First-principles data

crystal; system; theory; remark; 1σ spread of the O 1s core-level binding-energy shift over 26 sites [eV]
amorphous InGaZnO4 of low density (4.75 g/cm³); "O atom (of those within 4 Å) whose 1s level changes most at an O vacancy holding one H (charge -1; with two electrons trapped on metals)"; r2SCAN ΔSCF; "not checked against measurements; a learned potential made the glass; most sites may ionize in a larger cell; some sites aren't minima in HSE06; some sites include a lasting rearrangement of the glass; most sites are probably less stable than at charge +1"; 0.39